Computed values

Q: What does r2SCAN+rVV10 give for polar orthorhombic (Pca21) ZrO2 with S on 6.25% of the anion sites (stress-free, Zr32O60S4 cell)?
A: The V per cation is 34.93 Å^3 and the mean anion polar displacement (fluorite reference) is 0.366 Å.